Simulation summary

formula; symmetry; functional; electron effective mass [m₀]
KRhTe2; R-3m, no. 166; r²SCAN; 0.25